DFT results

PET-MAD-S 1.6 (machine-learned potential) predicts that Sn2Pb3S2Te3 (Cm) has a lowest optical-branch frequency at the BZ center (negative for an imaginary mode) of 27.64 cm⁻¹.